First-principles data

formula  system  theory  remark  average energy above the valence band maximum of the Y d level in the conduction band [eV]  bottom of the Y d level in the conduction band, measured from the valence band maximum [eV]  top of the Y-derived d level resonant in the conduction band, referenced to E_v [eV]  filling factor of the Y d level inside the conduction band (CB) [%]  Y-projected weight of the Y d resonance in the conduction band [%]
GaN (space group P6_3mc) doped with 6.1×10²⁰ cm⁻³ of Y replacing 1.39% of the Ga atoms  neutral dopants in a periodic supercell, undoped r2SCAN lattice parameters, without SOC  LAK on r²SCAN geometries  not checked against measurements  5.54  5.38  5.67  0.0  34